r2SCAN run on Hf2N5Nb3 (space group R-3m, No. 166), at 5 gigapascals finished: volume = 11 Å³/atom